Simulation summary

With r2SCAN molecular dynamics, we obtain for one impact of a neutral 25 eV Ar atom on aminated monoclinic HfO$_2$(001) with 3.8 bridging NH$_2$ per 100 Å² and 3.8 bridging OH per 100 Å² (along the surface normal, aiming point 0.1 Å from the uppermost Hf atom, trajectory missing H 1.2 Å above the top by 1.90 Å and N 0.4 Å above the top by 1.82 Å, 0 K slab) (remark: one trajectory, not a mean) a highest recoil energy among the slab's hafnium atoms of 8.19 eV, a highest recoil energy among the slab's hydrogen atoms of 0.36 eV and a highest recoil energy among the slab's nitrogen atoms of 0.86 eV.